Relaxed structures from a DFT study of interstitial C at the coincidence interface of Si-terminated CoSi2(111) with Ru(0001)

They can include metastable forms and reference structures, such as a clean host or a free molecule. Learned potentials proposed many of the starting structures, and made any amorphous part.

A slab (CCo35Ru52Si70), relaxed in r2SCAN with the first 34 atoms held:
158
Lattice="9.3964 3.255 0 -7.5171 6.51 0 0 0 34.78" pbc="T T F"
Ru 3.912 2.855 12.574
Ru 2.38 4.944 12.574
Ru 4.955 5.226 12.574
Ru -1.651 2.217 12.725
Ru 1.214 2.445 12.683
Ru 6.659 3.095 12.683
Ru -4.788 6.826 12.725
Ru 0.772 7.237 12.725
Ru 3.374 7.486 12.683
Ru -3.25 4.467 12.837
Ru -0.377 4.727 12.837
Ru -2.039 7.086 12.837
Ru 9.387 3.257 13.3
Si -0.111 2.362 14.631
Si -5.432 5.419 14.631
Si -1.889 5.427 14.641
Si -0.124 8.499 14.631
Si 3.792 1.951 14.658
Si 1.656 5.5 14.658
Si 5.798 5.575 14.658
Co 3.749 4.342 14.96
Co 1.771 1.116 15.12
Co 7.531 4.242 15.12
Co 1.944 7.668 15.12
Co -3.706 4.341 15.526
Co -0.04 4.396 15.526
Co -1.921 7.544 15.526
Si 1.897 3.27 16.08
Si 5.603 3.274 16.08
Si 9.387 3.257 16.092
Si 3.747 6.482 16.08
Si -1.857 3.215 16.226
Si -3.821 6.505 16.226
Si 0.011 6.56 16.226
Ru 1.298 0.908 6.505
Ru -3.038 2.942 6.517
Ru -0.306 3.17 6.52
Ru 2.449 3.412 6.503
Ru 5.206 3.676 6.503
Ru 7.95 3.931 6.504
Ru -4.631 5.183 6.52
Ru -1.886 5.425 6.523
Ru 0.841 5.671 6.517
Ru 3.6 5.933 6.504
Ru -3.463 7.665 6.517
Ru -0.722 7.922 6.519
Ru 2.006 8.181 6.504
Ru -1.592 2.255 8.539
Ru 1.123 2.482 8.517
Ru 3.912 2.736 8.513
Ru 6.674 2.993 8.517
Ru 9.388 3.256 8.533
Ru 2.28 5.003 8.514
Ru 5.059 5.282 8.514
Ru -4.779 6.754 8.539
Ru 0.709 7.266 8.539
Ru 3.455 7.546 8.517
Ru -3.184 4.534 8.562
Ru -0.466 4.75 8.562
Ru -2.012 6.995 8.561
Ru 2.43 3.394 10.542
Ru 5.231 3.674 10.542
Ru 3.588 5.96 10.542
Ru -3.04 2.962 10.634
Ru 0.824 5.664 10.634
Ru -3.447 7.659 10.634
Ru 1.267 0.893 10.66
Ru -0.296 3.168 10.681
Ru 7.978 3.916 10.661
Ru -4.642 5.178 10.681
Ru -1.888 5.429 10.723
Ru -0.728 7.937 10.682
Ru 2.003 8.217 10.661
Si 3.748 4.344 17.513
Si 1.849 1.097 17.563
Si 7.514 4.32 17.562
Si 1.892 7.61 17.563
Si -3.767 4.337 17.758
Si -0.01 4.351 17.754
Si -1.886 7.601 17.755
Co 1.908 3.247 18.36
Co 5.621 3.311 18.363
Co 9.389 3.255 18.359
Co 3.716 6.476 18.369
Co -1.884 3.211 18.474
Co -3.807 6.53 18.467
Co 0.03 6.545 18.474
Si 0.023 2.155 19.183
Si 3.766 2.2 19.168
Si -5.677 5.399 19.185
Si -1.887 5.427 19.215
Si 1.879 5.4 19.208
Si 5.604 5.432 19.218
Si -0.015 8.726 19.186
Si 1.876 3.254 20.691
Si 5.636 3.274 20.697
Si 3.743 6.506 20.704
Si 1.874 9.757 20.692
Si -1.884 3.248 20.766
Si -3.765 6.5 20.75
Si 0.001 6.506 20.758
Co 3.756 2.179 21.441
Co 0.009 2.154 21.481
Co -5.65 5.411 21.488
Co -1.885 5.424 21.506
Co 1.878 5.41 21.511
Co 5.618 5.434 21.522
Co -0.007 8.69 21.488
Si 1.875 1.076 22.242
Si -1.881 7.602 22.241
Si 1.865 7.588 22.25
Si -3.769 4.336 22.284
Si -0.005 4.324 22.257
Si 3.755 4.343 22.269
Si 7.513 4.345 22.264
Si 3.758 2.188 23.663
Si 0.013 2.163 23.784
Si -5.676 5.412 23.773
Si -1.872 5.421 23.777
Si 1.882 5.411 23.803
Si 5.637 5.428 23.82
Si -0.001 8.678 23.789
Co 1.916 1.096 24.575
Co -3.768 4.347 24.625
Co -0.029 4.342 24.567
Co 3.756 4.292 24.611
Co 7.55 4.346 24.572
Co -1.916 7.624 24.568
Co 1.867 7.577 24.566
Si -3.756 6.47 25.136
Si 1.801 3.297 25.317
Si 5.718 3.312 25.322
Si -0.014 6.492 25.327
Si 1.872 9.74 25.34
Si -1.865 3.231 25.367
Si 3.729 6.489 25.355
Co 3.762 2.11 26.037
Si 1.753 1.078 26.83
Si -1.768 7.595 26.826
Si -3.761 4.229 26.866
Si 0.045 4.268 26.893
Si 7.519 4.302 26.915
Si 3.746 4.461 26.931
Si 1.784 7.52 26.869
Co 1.994 3.144 27.607
Co 5.539 3.164 27.61
Co -0.117 6.422 27.65
Co -1.904 3.264 27.681
Co 3.743 6.626 27.674
Co 1.952 9.693 27.676
Si -0.006 2.167 28.314
Si 1.85 5.389 28.318
Si 5.627 5.363 28.317
Si -0.001 8.672 28.317
Si 3.766 1.802 28.397
Si -5.411 5.524 28.402
Si -2.092 5.477 28.387
C -3.744 6.392 28.569

A slab (Co35Ru52Si70), relaxed in r2SCAN with the first 34 atoms held:
157
Lattice="9.3964 3.255 0 -7.5171 6.51 0 0 0 34.78" pbc="T T F"
Ru 3.912 2.855 12.574
Ru 2.38 4.944 12.574
Ru 4.955 5.226 12.574
Ru -1.651 2.217 12.725
Ru 1.214 2.445 12.683
Ru 6.659 3.095 12.683
Ru -4.788 6.826 12.725
Ru 0.772 7.237 12.725
Ru 3.374 7.486 12.683
Ru -3.25 4.467 12.837
Ru -0.377 4.727 12.837
Ru -2.039 7.086 12.837
Ru 9.387 3.257 13.3
Si -0.111 2.362 14.631
Si -5.432 5.419 14.631
Si -1.889 5.427 14.641
Si -0.124 8.499 14.631
Si 3.792 1.951 14.658
Si 1.656 5.5 14.658
Si 5.798 5.575 14.658
Co 3.749 4.342 14.96
Co 1.771 1.116 15.12
Co 7.531 4.242 15.12
Co 1.944 7.668 15.12
Co -3.706 4.341 15.526
Co -0.04 4.396 15.526
Co -1.921 7.544 15.526
Si 1.897 3.27 16.08
Si 5.603 3.274 16.08
Si 9.387 3.257 16.092
Si 3.747 6.482 16.08
Si -1.857 3.215 16.226
Si -3.821 6.505 16.226
Si 0.011 6.56 16.226
Ru 1.298 0.908 6.505
Ru -3.039 2.942 6.517
Ru -0.306 3.17 6.52
Ru 2.449 3.412 6.503
Ru 5.206 3.676 6.503
Ru 7.95 3.931 6.504
Ru -4.631 5.182 6.52
Ru -1.886 5.424 6.523
Ru 0.841 5.671 6.517
Ru 3.6 5.933 6.504
Ru -3.462 7.665 6.517
Ru -0.722 7.922 6.518
Ru 2.006 8.181 6.504
Ru -1.592 2.255 8.539
Ru 1.123 2.482 8.517
Ru 3.912 2.736 8.513
Ru 6.674 2.993 8.517
Ru 9.388 3.256 8.533
Ru 2.28 5.003 8.514
Ru 5.059 5.282 8.514
Ru -4.779 6.754 8.539
Ru 0.709 7.266 8.539
Ru 3.455 7.546 8.517
Ru -3.184 4.534 8.562
Ru -0.466 4.75 8.562
Ru -2.012 6.995 8.561
Ru 2.43 3.394 10.542
Ru 5.231 3.674 10.542
Ru 3.588 5.96 10.542
Ru -3.04 2.961 10.634
Ru 0.824 5.664 10.634
Ru -3.448 7.659 10.634
Ru 1.266 0.893 10.66
Ru -0.296 3.168 10.681
Ru 7.978 3.916 10.661
Ru -4.642 5.178 10.681
Ru -1.888 5.428 10.723
Ru -0.728 7.937 10.682
Ru 2.003 8.217 10.661
Si 3.748 4.344 17.512
Si 1.847 1.097 17.563
Si 7.513 4.32 17.563
Si 1.891 7.611 17.563
Si -3.766 4.336 17.755
Si -0.011 4.351 17.754
Si -1.889 7.6 17.753
Co 1.908 3.246 18.363
Co 5.62 3.311 18.364
Co 9.387 3.255 18.36
Co 3.715 6.477 18.368
Co -1.884 3.212 18.474
Co -3.809 6.529 18.469
Co 0.028 6.544 18.474
Si 0.023 2.156 19.184
Si 3.767 2.199 19.168
Si -5.677 5.399 19.184
Si -1.889 5.427 19.214
Si 1.878 5.4 19.205
Si 5.603 5.433 19.213
Si -0.017 8.724 19.186
Si 1.878 3.254 20.695
Si 5.633 3.271 20.698
Si 3.742 6.512 20.703
Si 1.868 9.759 20.694
Si -1.884 3.252 20.764
Si -3.768 6.502 20.753
Si 0.003 6.507 20.76
Co 3.757 2.174 21.444
Co 0.01 2.157 21.484
Co -5.655 5.421 21.486
Co -1.886 5.43 21.505
Co 1.882 5.412 21.506
Co 5.614 5.433 21.512
Co -0.013 8.688 21.491
Si -0.005 4.332 22.25
Si 7.509 4.347 22.242
Si 1.865 7.593 22.247
Si 1.875 1.079 22.255
Si -3.772 4.339 22.267
Si 3.753 4.337 22.264
Si -1.884 7.601 22.259
Si 3.76 2.167 23.677
Si 0.024 2.176 23.787
Si -5.66 5.432 23.779
Si -1.899 5.435 23.785
Si 1.885 5.42 23.799
Si 5.627 5.418 23.81
Si -0.01 8.669 23.794
Co -0.036 4.367 24.546
Co 7.552 4.351 24.535
Co 1.938 1.105 24.593
Co -3.783 4.325 24.582
Co 3.753 4.262 24.604
Co -1.938 7.615 24.598
Co 1.876 7.589 24.555
Si 0.009 0.006 25.325
Si -1.888 3.245 25.336
Si 1.784 3.3 25.304
Si 5.729 3.294 25.3
Si -3.761 6.43 25.28
Si -0.01 6.522 25.336
Si 3.744 6.482 25.338
Co 3.751 2.091 26.127
Si 1.828 1.056 26.888
Si -0.004 4.335 26.857
Si 7.51 4.334 26.856
Si -3.769 4.415 26.898
Si 3.755 4.427 26.898
Si -1.828 7.547 26.884
Si 1.866 7.593 26.86
Co 0.015 0.026 27.641
Co 1.915 3.217 27.582
Co 5.598 3.187 27.577
Co -1.924 3.256 27.632
Co 3.777 6.548 27.641
Co -0.022 6.505 27.656
Si -0.041 2.214 28.25
Si 5.633 5.371 28.241
Si -5.708 5.39 28.296
Si -1.82 5.356 28.291
Si 1.88 5.427 28.268
Si 0.031 8.708 28.267
Si 3.752 2.436 28.572

A slab (Co35Ru52Si70), relaxed in r2SCAN with the first 34 atoms held:
157
Lattice="9.3964 3.255 0 -7.5171 6.51 0 0 0 34.78" pbc="T T F"
Ru 3.912 2.855 12.574
Ru 2.38 4.944 12.574
Ru 4.955 5.226 12.574
Ru -1.651 2.217 12.725
Ru 1.214 2.445 12.683
Ru 6.659 3.095 12.683
Ru -4.788 6.826 12.725
Ru 0.772 7.237 12.725
Ru 3.374 7.486 12.683
Ru -3.25 4.467 12.837
Ru -0.377 4.727 12.837
Ru -2.039 7.086 12.837
Ru 9.387 3.257 13.3
Si -0.111 2.362 14.631
Si -5.432 5.419 14.631
Si -1.889 5.427 14.641
Si -0.124 8.499 14.631
Si 3.792 1.951 14.658
Si 1.656 5.5 14.658
Si 5.798 5.575 14.658
Co 3.749 4.342 14.96
Co 1.771 1.116 15.12
Co 7.531 4.242 15.12
Co 1.944 7.668 15.12
Co -3.706 4.341 15.526
Co -0.04 4.396 15.526
Co -1.921 7.544 15.526
Si 1.897 3.27 16.08
Si 5.603 3.274 16.08
Si 9.387 3.257 16.092
Si 3.747 6.482 16.08
Si -1.857 3.215 16.226
Si -3.821 6.505 16.226
Si 0.011 6.56 16.226
Ru 1.298 0.908 6.505
Ru -3.038 2.942 6.517
Ru -0.306 3.17 6.52
Ru 2.449 3.412 6.504
Ru 5.206 3.676 6.503
Ru 7.95 3.931 6.504
Ru -4.63 5.183 6.52
Ru -1.886 5.424 6.523
Ru 0.841 5.671 6.517
Ru 3.6 5.933 6.504
Ru -3.462 7.665 6.517
Ru -0.722 7.922 6.518
Ru 2.006 8.181 6.504
Ru -1.592 2.255 8.539
Ru 1.123 2.482 8.517
Ru 3.912 2.736 8.514
Ru 6.674 2.993 8.517
Ru 9.388 3.256 8.533
Ru 2.28 5.003 8.514
Ru 5.059 5.282 8.514
Ru -4.779 6.754 8.539
Ru 0.709 7.266 8.539
Ru 3.455 7.546 8.518
Ru -3.184 4.534 8.562
Ru -0.466 4.75 8.562
Ru -2.012 6.995 8.561
Ru 2.43 3.394 10.542
Ru 5.231 3.674 10.542
Ru 3.588 5.96 10.542
Ru -3.04 2.961 10.634
Ru 0.824 5.664 10.634
Ru -3.448 7.659 10.634
Ru 1.266 0.893 10.66
Ru -0.296 3.168 10.681
Ru 7.978 3.916 10.661
Ru -4.642 5.178 10.681
Ru -1.888 5.428 10.723
Ru -0.728 7.937 10.682
Ru 2.003 8.217 10.66
Si 3.748 4.343 17.512
Si 1.849 1.097 17.563
Si 7.507 4.319 17.562
Si 1.889 7.611 17.564
Si -3.766 4.339 17.753
Si -0.007 4.345 17.753
Si -1.894 7.598 17.753
Co 1.918 3.243 18.367
Co 5.612 3.304 18.367
Co 9.384 3.259 18.355
Co 3.714 6.478 18.367
Co -1.884 3.209 18.472
Co -3.811 6.531 18.473
Co 0.028 6.538 18.474
Si 0.028 2.157 19.178
Si 3.766 2.192 19.209
Si -5.679 5.402 19.177
Si -1.889 5.425 19.213
Si 1.88 5.397 19.204
Si 5.6 5.43 19.205
Si -0.019 8.721 19.175
Si 1.879 3.256 20.706
Si 5.628 3.264 20.704
Si 9.385 3.255 20.686
Si 3.744 6.507 20.704
Si -1.888 3.256 20.758
Si -3.771 6.513 20.76
Si -0.011 6.508 20.762
Co 0.001 2.163 21.471
Co 3.755 2.177 21.504
Co -5.66 5.42 21.468
Co -1.892 5.424 21.504
Co 1.873 5.422 21.5
Co 5.621 5.428 21.501
Co -0.01 8.686 21.467
Si 7.51 4.341 22.239
Si 1.871 1.082 22.25
Si -3.781 4.339 22.254
Si -0.007 4.333 22.252
Si 3.749 4.339 22.257
Si -1.887 7.596 22.259
Si 1.865 7.594 22.253
Si 0.001 2.171 23.77
Si 3.749 2.16 23.808
Si -5.645 5.425 23.761
Si -1.892 5.417 23.8
Si 1.869 5.436 23.799
Si 5.633 5.417 23.802
Si -0.026 8.686 23.758
Co 7.521 4.338 24.543
Co 1.867 1.073 24.562
Co -3.786 4.343 24.561
Co -0.004 4.33 24.554
Co 3.747 4.335 24.555
Co -1.877 7.59 24.569
Co 1.86 7.636 24.578
Si -0.008 0.038 25.319
Si -1.9 3.26 25.329
Si 1.882 3.252 25.343
Si 5.632 3.253 25.329
Si -3.76 6.506 25.342
Si -0.039 6.477 25.345
Si 3.768 6.481 25.34
Si 1.855 7.484 26.735
Si 1.841 1.07 26.846
Si 7.556 4.322 26.83
Si -3.785 4.306 26.867
Si 0.005 4.331 26.852
Si 3.773 4.298 26.866
Si -1.899 7.544 26.875
Co -1.88 3.204 27.613
Co 1.899 3.201 27.647
Co 5.739 3.229 27.63
Co -3.862 6.49 27.641
Co -0.028 6.471 27.649
Co 3.735 6.46 27.64
Si -1.936 5.394 28.25
Si 5.616 5.407 28.237
Si 3.828 2.172 28.26
Si 0.002 2.25 28.266
Si 1.859 5.358 28.382
Si -5.574 5.353 28.482
Si -0.08 8.616 28.488
Co 1.869 7.637 28.843
